First-principles data

CrGa2S4 (space group P-3m1) (+0.75% biaxial strain in the (0001) plane) was studied in r²SCAN+rVV10, where its strain perpendicular to the (0001) plane equals -0.435 %.